[PBEsol+D3(BJ)] Sb₄SeTe₅, neutral Vac(Te) (site 1 of 3) in a sheet, supercell size: 20 atoms, reference: pure elements (remark: doubtful: it includes the strain energy of another functional's geometry): ΔE_f = 1.57 eV
[DFT (r2SCAN)] Cu2ZnGeSe4 (I-4), neutral Cu-on-Ge antisite, 32-atom cell, from the pure elements (remark: doubtful: it includes the strain energy of another functional's geometry): ΔE_f = 0.59 eV
[rSCAN] GaAl₂As₃ (No. 156), neutral As(Ga), supercell size: 24 atoms, reference: pure elements (remark: doubtful: it includes the strain energy of another functional's geometry): ΔE_f = 2.36 eV
[GFN1-xTB (tight binding)] Ir (iridium), neutral Vac(Ir), supercell size: 27 atoms, reference: pure elements: ΔE_f = -0.52 eV; vs observed: Ir (Fm-3m): vacancy formation energy = 1.97 eV